Relaxed structures from a DFT study of atomic H adsorbed on Ru(10-15) precovered with 1.2 dmpd per nm²

They can include metastable forms and reference structures, such as a clean host or a free molecule. Learned potentials proposed many of the starting structures, and made any amorphous part.

A slab (C14H23Ru100), relaxed in rev-vdW-DF2 with the first 50 atoms held:
137
Lattice="14.2115 0 0 -6.4626 11.9131 0 0 0 25" pbc="T T F"
Ru 7.378 0.919 6
Ru 6.086 3.301 6
Ru 4.793 5.684 6
Ru 3.501 8.067 6
Ru 2.208 10.449 6
Ru 0.273 0.148 6.134
Ru -1.02 2.53 6.134
Ru -2.312 4.913 6.134
Ru -3.605 7.296 6.134
Ru -4.897 9.678 6.134
Ru 4.793 1.058 6.803
Ru 3.501 3.441 6.803
Ru 2.208 5.824 6.803
Ru 0.916 8.206 6.803
Ru -0.377 10.589 6.803
Ru 11.899 0.287 6.937
Ru 10.607 2.67 6.937
Ru 9.314 5.053 6.937
Ru 8.022 7.435 6.937
Ru 6.729 9.818 6.937
Ru 2.208 1.198 7.607
Ru 0.916 3.581 7.607
Ru -0.377 5.963 7.607
Ru -1.669 8.346 7.607
Ru -2.962 10.729 7.607
Ru 9.314 0.427 7.741
Ru 8.022 2.81 7.741
Ru 6.729 5.192 7.741
Ru 5.437 7.575 7.741
Ru 4.144 9.957 7.741
Ru -0.377 1.338 8.411
Ru -1.669 3.72 8.411
Ru -2.962 6.103 8.411
Ru -4.254 8.485 8.411
Ru -5.547 10.868 8.411
Ru 6.729 0.567 8.544
Ru 5.437 2.949 8.544
Ru 4.144 5.332 8.544
Ru 2.852 7.714 8.544
Ru 1.559 10.097 8.544
Ru 11.25 1.477 9.214
Ru 9.957 3.86 9.214
Ru 8.665 6.242 9.214
Ru 7.372 8.625 9.214
Ru 6.08 11.008 9.214
Ru 4.144 0.706 9.348
Ru 2.852 3.089 9.348
Ru 1.559 5.471 9.348
Ru 0.267 7.854 9.348
Ru -1.026 10.237 9.348
Ru 8.671 1.619 10.021
Ru 7.378 4.004 10.017
Ru 6.083 6.389 10.02
Ru 4.797 8.771 10.015
Ru 3.503 11.152 10.016
Ru 1.564 0.849 10.121
Ru 0.271 3.227 10.116
Ru -1.026 5.616 10.114
Ru -2.308 7.995 10.122
Ru -3.61 10.375 10.115
Ru 6.076 1.765 10.772
Ru 4.791 4.136 10.773
Ru 3.493 6.521 10.793
Ru 2.203 8.905 10.795
Ru 0.903 11.29 10.798
Ru 11.886 3.359 10.938
Ru 10.591 5.746 10.932
Ru 9.296 8.133 10.939
Ru 13.173 0.976 10.952
Ru 8.003 10.511 10.952
Ru 3.483 1.884 11.634
Ru 2.17 4.267 11.619
Ru 0.892 6.638 11.646
Ru -1.715 11.411 11.619
Ru 10.571 1.115 11.734
Ru 9.276 3.499 11.715
Ru 7.986 5.871 11.717
Ru 6.701 8.261 11.733
Ru -0.403 9.043 11.654
Ru 5.413 10.644 11.744
Ru 0.867 2.018 12.34
Ru -0.393 4.409 12.317
Ru -1.667 6.807 12.321
Ru -2.984 9.179 12.32
Ru -4.3 11.543 12.339
Ru 7.974 1.248 12.468
Ru 6.706 3.644 12.457
Ru 5.397 6.017 12.462
Ru 4.095 8.375 12.472
Ru 2.808 10.784 12.484
Ru 12.58 2.209 13.115
Ru 11.327 4.58 13.14
Ru 10.012 6.998 13.141
Ru 8.709 9.345 13.115
Ru 7.422 11.735 13.096
Ru 1.615 8.538 13.237
Ru 5.463 1.408 13.3
Ru 4.148 3.815 13.288
Ru 2.866 6.216 13.261
Ru 0.284 10.979 13.267
H 1.754 10.201 14.091
C 11.363 3.387 14.99
C 9.026 7.677 14.989
H 10.362 2.967 15.128
C 3.304 4.698 15.122
H 8.13 7.063 15.122
C 5.512 0.332 15.201
H 9.471 5.138 15.187
C 10.434 5.663 15.157
C 4.65 2.64 15.308
H 12.169 2.695 15.326
H 2.394 4.125 15.334
H 6.69 4.749 15.333
C 11.596 4.795 15.265
H -0.863 6.112 15.315
C 10.335 7.109 15.268
H -1.823 7.877 15.321
H 8.879 8.728 15.324
H -1.97 11.864 15.326
C 5.789 1.738 15.412
H 3.675 2.145 15.397
H 7.585 2.993 15.395
C 4.603 4.088 15.373
H 3.219 5.765 15.439
H -0.175 11.536 15.544
H 5.498 6.028 15.592
H -0.542 4.409 15.657
H -3.084 9.062 15.674
H 7.855 1.291 15.787
C 5.737 4.978 15.825
C -1.27 5.22 15.808
C -2.794 8.01 15.816
C 7.157 2.131 15.922
H 5.881 4.893 16.918
H -1.34 5.425 16.891
H -2.657 7.832 16.897
H 7.111 2.371 17

A slab (C14H23Ru100), relaxed in rev-vdW-DF2 with the first 50 atoms held:
137
Lattice="14.2115 0 0 -6.4626 11.9131 0 0 0 25" pbc="T T F"
Ru 7.378 0.919 6
Ru 6.086 3.301 6
Ru 4.793 5.684 6
Ru 3.501 8.067 6
Ru 2.208 10.449 6
Ru 0.273 0.148 6.134
Ru -1.02 2.53 6.134
Ru -2.312 4.913 6.134
Ru -3.605 7.296 6.134
Ru -4.897 9.678 6.134
Ru 4.793 1.058 6.803
Ru 3.501 3.441 6.803
Ru 2.208 5.824 6.803
Ru 0.916 8.206 6.803
Ru -0.377 10.589 6.803
Ru 11.899 0.287 6.937
Ru 10.607 2.67 6.937
Ru 9.314 5.053 6.937
Ru 8.022 7.435 6.937
Ru 6.729 9.818 6.937
Ru 2.208 1.198 7.607
Ru 0.916 3.581 7.607
Ru -0.377 5.963 7.607
Ru -1.669 8.346 7.607
Ru -2.962 10.729 7.607
Ru 9.314 0.427 7.741
Ru 8.022 2.81 7.741
Ru 6.729 5.192 7.741
Ru 5.437 7.575 7.741
Ru 4.144 9.957 7.741
Ru -0.377 1.338 8.411
Ru -1.669 3.72 8.411
Ru -2.962 6.103 8.411
Ru -4.254 8.485 8.411
Ru -5.547 10.868 8.411
Ru 6.729 0.567 8.544
Ru 5.437 2.949 8.544
Ru 4.144 5.332 8.544
Ru 2.852 7.714 8.544
Ru 1.559 10.097 8.544
Ru 11.25 1.477 9.214
Ru 9.957 3.86 9.214
Ru 8.665 6.242 9.214
Ru 7.372 8.625 9.214
Ru 6.08 11.008 9.214
Ru 4.144 0.706 9.348
Ru 2.852 3.089 9.348
Ru 1.559 5.471 9.348
Ru 0.267 7.854 9.348
Ru -1.026 10.237 9.348
Ru 8.668 1.624 10.021
Ru 7.379 4.005 10.019
Ru 6.09 6.388 10.018
Ru 4.795 8.764 10.024
Ru 3.502 11.152 10.017
Ru 1.565 0.85 10.12
Ru 0.276 3.228 10.118
Ru -1.022 5.615 10.115
Ru -2.314 7.993 10.119
Ru -3.608 10.376 10.118
Ru 6.078 1.755 10.796
Ru 4.786 4.139 10.793
Ru 3.49 6.522 10.797
Ru 2.201 8.911 10.771
Ru 0.914 11.283 10.772
Ru 13.178 0.974 10.938
Ru 11.878 3.371 10.939
Ru 10.585 5.742 10.936
Ru 8 10.502 10.932
Ru 9.296 8.125 10.974
Ru 0.884 6.645 11.618
Ru -0.398 9.035 11.631
Ru -1.709 11.414 11.619
Ru 10.573 1.103 11.717
Ru 3.482 1.881 11.653
Ru 9.286 3.495 11.732
Ru 2.183 4.277 11.655
Ru 7.998 5.876 11.735
Ru 6.697 8.261 11.725
Ru 5.401 10.644 11.716
Ru 0.915 2.038 12.321
Ru -0.399 4.42 12.315
Ru -1.709 6.783 12.336
Ru -2.998 9.169 12.337
Ru -4.271 11.553 12.322
Ru 7.977 1.25 12.465
Ru 6.67 3.61 12.478
Ru 5.368 6.005 12.479
Ru 4.104 8.389 12.466
Ru 2.83 10.788 12.457
Ru 12.595 2.239 13.14
Ru 11.295 4.593 13.112
Ru 10.024 6.979 13.123
Ru 8.721 9.347 13.147
Ru 4.186 3.813 13.23
Ru 7.46 11.719 13.155
Ru 5.459 1.438 13.261
Ru 2.893 6.175 13.264
Ru 1.585 8.555 13.291
Ru 0.279 10.959 13.29
H 8.984 7.926 14.245
C 11.617 3.027 14.962
H 10.715 2.431 15.137
C 7.412 10.629 15.061
H 12.023 0.494 15.21
C 12.993 1.004 15.163
C 1.795 7.429 15.16
H 6.395 10.238 15.166
C -0.561 11.74 15.156
C 14.139 0.117 15.289
H 1.716 1.386 15.305
C -1.29 2.45 15.252
H 0.78 3.168 15.29
H 11.491 4.091 15.282
C 0.846 9.711 15.306
H 3.753 10.187 15.319
H -1.458 11.139 15.344
H 2.815 11.909 15.328
H 0.805 7 15.353
C 2.017 8.85 15.38
H -0.112 9.188 15.412
H 8.188 9.92 15.401
C 0.755 11.161 15.381
H 5.785 0.884 15.482
H 2.621 6.763 15.487
H -0.455 4.399 15.577
H 4.118 8.49 15.649
H 8.041 1.211 15.663
H -4.479 11.604 15.726
C 8.327 0.164 15.848
C 1.277 0.528 15.831
C -0.191 3.347 15.768
C 3.388 9.292 15.84
H 8.497 0.04 16.932
H 1.199 0.783 16.902
H -0.068 3.215 16.858
H 3.382 9.501 16.925

A slab (C14H23Ru100), relaxed in rev-vdW-DF2 with the first 50 atoms held:
137
Lattice="14.2115 0 0 -6.4626 11.9131 0 0 0 25" pbc="T T F"
Ru 7.378 0.919 6
Ru 6.086 3.301 6
Ru 4.793 5.684 6
Ru 3.501 8.067 6
Ru 2.208 10.449 6
Ru 0.273 0.148 6.134
Ru -1.02 2.53 6.134
Ru -2.312 4.913 6.134
Ru -3.605 7.296 6.134
Ru -4.897 9.678 6.134
Ru 4.793 1.058 6.803
Ru 3.501 3.441 6.803
Ru 2.208 5.824 6.803
Ru 0.916 8.206 6.803
Ru -0.377 10.589 6.803
Ru 11.899 0.287 6.937
Ru 10.607 2.67 6.937
Ru 9.314 5.053 6.937
Ru 8.022 7.435 6.937
Ru 6.729 9.818 6.937
Ru 2.208 1.198 7.607
Ru 0.916 3.581 7.607
Ru -0.377 5.963 7.607
Ru -1.669 8.346 7.607
Ru -2.962 10.729 7.607
Ru 9.314 0.427 7.741
Ru 8.022 2.81 7.741
Ru 6.729 5.192 7.741
Ru 5.437 7.575 7.741
Ru 4.144 9.957 7.741
Ru -0.377 1.338 8.411
Ru -1.669 3.72 8.411
Ru -2.962 6.103 8.411
Ru -4.254 8.485 8.411
Ru -5.547 10.868 8.411
Ru 6.729 0.567 8.544
Ru 5.437 2.949 8.544
Ru 4.144 5.332 8.544
Ru 2.852 7.714 8.544
Ru 1.559 10.097 8.544
Ru 11.25 1.477 9.214
Ru 9.957 3.86 9.214
Ru 8.665 6.242 9.214
Ru 7.372 8.625 9.214
Ru 6.08 11.008 9.214
Ru 4.144 0.706 9.348
Ru 2.852 3.089 9.348
Ru 1.559 5.471 9.348
Ru 0.267 7.854 9.348
Ru -1.026 10.237 9.348
Ru 8.673 1.621 10.013
Ru 7.376 3.998 10.017
Ru 6.09 6.388 10.019
Ru 4.793 8.771 10.021
Ru 3.503 11.151 10.015
Ru 1.56 0.848 10.119
Ru 0.274 3.23 10.119
Ru -1.028 5.612 10.115
Ru -2.309 7.997 10.123
Ru -3.606 10.375 10.116
Ru 6.077 1.756 10.793
Ru 4.786 4.143 10.773
Ru 3.498 6.515 10.772
Ru 2.201 8.902 10.797
Ru 0.908 11.29 10.797
Ru 11.889 3.36 10.939
Ru 10.591 5.744 10.931
Ru 9.3 8.133 10.939
Ru 8 10.511 10.949
Ru 13.173 0.978 10.952
Ru 3.468 1.875 11.619
Ru 2.186 4.273 11.637
Ru 0.876 6.64 11.617
Ru -1.708 11.425 11.65
Ru 10.577 1.115 11.731
Ru 9.282 3.497 11.714
Ru 7.988 5.87 11.715
Ru 6.699 8.256 11.732
Ru -0.397 9.032 11.653
Ru 5.41 10.64 11.746
Ru 0.867 2.017 12.341
Ru -0.391 4.41 12.318
Ru -1.673 6.808 12.323
Ru -2.983 9.183 12.323
Ru -4.304 11.539 12.341
Ru 7.958 1.249 12.474
Ru 6.697 3.628 12.463
Ru 5.417 6.017 12.453
Ru 4.105 8.39 12.464
Ru 2.813 10.776 12.484
Ru 12.577 2.207 13.116
Ru 11.322 4.576 13.138
Ru 10.008 6.995 13.141
Ru 8.703 9.34 13.113
Ru 7.42 11.734 13.093
Ru 0.287 10.992 13.24
Ru 5.482 1.396 13.258
Ru 4.173 3.779 13.289
Ru 2.874 6.192 13.304
Ru 1.601 8.543 13.265
H 1.76 10.203 14.089
C 11.297 3.352 14.968
C 9.01 7.676 14.984
C 4.455 2.596 15.125
H 10.289 2.934 15.064
C 10.383 5.638 15.149
H 8.106 7.071 15.109
H 9.412 5.127 15.15
C 2.082 6.874 15.223
H 3.472 2.161 15.34
H 12.088 2.649 15.317
C 11.53 4.753 15.274
C 3.508 4.867 15.314
H 6.395 5.375 15.332
H 5.453 7.105 15.289
C 10.307 7.085 15.272
H -1.848 7.842 15.324
H 8.875 8.726 15.328
H 5.291 1.928 15.437
C 4.68 4.014 15.369
H 2.552 4.341 15.434
H -0.954 6.076 15.408
H 1.208 6.243 15.408
C 3.408 6.317 15.396
H 6.79 3.669 15.567
H 1.945 7.92 15.551
H -0.613 4.359 15.679
H 4.211 8.284 15.708
H -3.097 9.025 15.711
C 6.056 4.452 15.815
C 4.519 7.237 15.849
C -2.813 7.969 15.831
C -1.35 5.157 15.856
H 6.072 4.606 16.909
H -1.437 5.315 16.947
H 4.733 7.082 16.922
H -2.668 7.769 16.908
